DFT results

Mn substituting for Ru in RuZnSn4 (space group I4/mcm) (1 in 4) was studied in BEEF-vdW (remark: doubtful: it includes the strain energy of another functional's geometry), where its energy of substitution equals 0.94 eV. A neutral vacancy on the F sublattice (VF) in F$_{3}$FrPb (space group R3c) (supercell of 30 atoms) was studied in DFT-r2SCAN, where its average outward movement of the atoms coordinating the defect site equals -0.258 Å and its largest atomic shift in the host crystal equals 0.417 Å. La$_{2}$NiPdZn (space group Cm) was studied in MACE-MPA-0 (machine-learned potential), where its arithmetic mean of the Voigt and Reuss shear moduli equals 18.24 GPa, its Hill-averaged Young's modulus equals 50.06 GPa, its ΔH$_{mix}$ relative to La$_{2}$Ni$_{2}$Zn (Immm) and La$_{2}$Pd$_{2}$Zn (Immm) equals 0.801 meV/atom, its Voigt-Reuss-Hill Poisson ratio ν$_{VRH}$ equals 0.372, its polycrystalline longitudinal elastic wave velocity v$_{l}$ equals 3.425 km/s and its aggregate shear-wave velocity V$_{S}$ equals 1.545 km/s. Within DFT-PBEsol, the (010) surface of Cu$_{2}$NiTi (space group P2$_{1}$/m) (film thickness 7.5 Å) is found to have a WF of 4.20 eV. Within DFT-HSE06, CaLa2ZrO6 (space group R-3) is found to have a calculated band-gap energy of 5.93 eV. The (100) surface of Ag$_{2}$SnZn$_{2}$ (space group P4/mbm) (film thickness 11.7 Å) was studied in DFT-PBEsol, where its WF equals 4.41 eV. BiGaHf$_{2}$Pt$_{2}$ (space group I$\bar{4}$2d) was studied in DFT-PBEsol, where its C13 equals 111.0 GPa, its C33 equals 205.4 GPa, its C44 equals 68.15 GPa, its Voigt-Reuss-Hill Poisson ratio ν$_{VRH}$ equals 0.320, its polycrystalline longitudinal elastic wave velocity v$_{l}$ equals 4.013 km/s and its aggregate shear-wave velocity V$_{S}$ equals 2.067 km/s. The (100) surface of Sr2ZnWO6 (space group I4/m) (11.1 Å film) was studied in DFT (LDA), where its EA equals 2.99 eV. Within DFT (LDA), a N atom occupying an O lattice site (NO) (site 5 of 6) in Cd$_{3}$GaInO$_{6}$ (space group R3m) (doped with 4.17% nitrogen) is found to have a M$_{tot}$ per cell of 1.073 μB and a max. atomic spin moment m$_{s}$ of 0.580 μB. Within EV93, Co$_{4}$Zn (space group I4/m) is found to have an average DOS within approximately ±0.2 eV of the Fermi level of 1.071 states/eV per atom, a spin polarisation near the Fermi level of -70.36 % and a max. atomic spin moment m$_{s}$ of 1.645 μB. Within TM, RuB (space group P-6m2) is found to have an average DOS within approximately ±0.4 eV of the Fermi level of 0.305 states/eV per atom. Within DFT-PBEsol, FePd2Mn3Ni9 (space group Imm2) is found to have a cell volume per atom of 11.5 Å3/atom. Within DFT-HSE06, an Ag atom occupying a Pd lattice site (AgPd) (13-fold site) in BiPd$_{2}$ (space group P$\bar{6}$2m) (sublattice concentration 1/18) is found to have an energy of substitution of 0.82 eV. Within PET-OMAD-S (machine-learned potential), Li substituting for Zn in BaAg2Zn2 (space group I4/mmm) (1 in 10) is found to have an energy of substitution of 0.18 eV. The (11$\bar{2}$0) surface of AsPSc$_{2}$ (space group P6$_{3}$/mmc) (film thickness 9.4 Å) was studied in TASK, where its WF equals 3.89 eV. A two-dimensional structure of BNbSe (space group R$\bar{3}$m) (2L) was studied in rev-vdW-DF2 (remark: doubtful), where its WF equals 5.19 eV. Ti2PdN (space group R-3m) was studied in DFT-PBEsol, where its average DOS within approximately ±0.2 eV of the Fermi level equals 0.594 states/eV per atom, its average band velocity magnitude at E$_{F}$ equals 3.121 10⁵ m/s, its arithmetic mean of the Voigt and Reuss shear moduli equals 86.62 GPa, its Hill-averaged Young's modulus equals 227.6 GPa, its C11 equals 359.8 GPa and its C12 equals 121.7 GPa. A Ni atom occupying a Se lattice site (NiSe) (3-fold site) in Bi$_{2}$O$_{10}$Se$_{3}$ (space group C2/c) (sublattice concentration 1/6) was studied in DFT-r2SCAN (remark: doubtful: it includes the strain energy of another functional's geometry), where its energy of substitution equals 2.65 eV. Within r²SCAN+SOC, a Pd atom occupying a Cu lattice site (PdCu) in AgCuNiSn (space group Ama2) (sublattice concentration 1/8) (remark: doubtful: it includes the strain energy of another functional's geometry) is found to have an energy of substitution of -0.82 eV. Within optB88-vdW, AuMg$_{4}$P$_{4}$Pd$_{9}$ (space group Cm) (pair in the close arrangement) is found to have an average DOS within approximately ±0.4 eV of the Fermi level of 0.262 states/eV per atom. Within DFT-r2SCAN, Pd substituting for Nb in Nb (space group Im-3m) (1 in 32) is found to have an a-axis lattice constant of 3.297 Å, an avg. dopant–NN distance (8 neighbors) of 2.859 Å and a relative change in mean atomic volume of -0.677 %. A neutral vacancy on the La sublattice (VLa) (next to 3 As, 2 Bi and 1 Sb) in As$_{2}$BiLa$_{4}$Sb (space group P2/m) (supercell of 32 atoms) was studied in DFT-HSE06, where its average DOS within approximately ±0.4 eV of the Fermi level equals 0.280 states/eV per atom. Within DFT-PBEsol, a neutral Sn-on-S antisite (SnS) (3-fold site) in a sheet of S$_{3}$Sn$_{2}$ (supercell of 30 atoms) (remark: doubtful) is found to have an EA of 5.22 eV. A Sn atom occupying a Pb lattice site (SnPb) (7-fold site) in Pb$_{2}$STe (space group R3m) (sublattice concentration 1/14) was studied in DFT-r2SCAN, where its a-axis lattice constant equals 4.304 Å, its unit-cell parameter c equals 24.04 Å, its avg. dopant–NN distance (7 neighbors) equals 3.369 Å and its relative change in mean atomic volume equals 0.104 %. The (010) surface of BiHfTi (space group Pnma) (film thickness 7.6 Å) was studied in DFT-r2SCAN, where its surface energy σ equals 1.58 J m-2. A Ga atom occupying an In lattice site (GaIn) in InO$_{3}$Y (space group Pnma) (doped with 25% gallium) was studied in DFT-HSE06, where its a-axis lattice constant equals 5.722 Å, its lattice parameter b equals 8.030 Å, its unit-cell parameter c equals 5.400 Å, its avg. dopant–NN distance (6 neighbors) equals 2.022 Å and its relative change in mean atomic volume equals -3.652 %. Within DFT-PBEsol, the (110) surface of pyrite-type N$_{2}$Pd (film thickness 6.9 Å) (remark: doubtful: a label or description may not fit the structure that was computed) is found to have a WF of 4.83 eV. Within DFT-PBEsol, a neutral Al vacancy in Cu5AlP (space group P4/mmm) (28-atom cell, from the pure elements) is found to have a defect formation enthalpy ΔH$_{f}$ of 2.13 eV. Within DFT-r2SCAN, Ta substituting for V (site 2 of 3) in V5Al (space group C2/m) (1 in 20) is found to have an average DOS within approximately ±0.4 eV of the Fermi level of 1.014 states/eV per atom. The (110) surface of CuRh$_{3}$Sc$_{4}$ (space group P4/mmm) (film thickness 9.0 Å) was studied in DFT-r2SCAN, where its WF equals 3.90 eV. Within DFT-PBEsol, F$_{7}$InKTl (space group Amm2) is found to have a formation energy per atom of -2.31 eV atom⁻¹. A Se atom occupying an O lattice site (SeO) (3-fold site) in benitoite-type BaO$_{9}$Si$_{4}$ (sublattice concentration 1/18) was studied in SevenNet-l3i5 (machine-learned potential), where its energy of substitution equals 4.75 eV.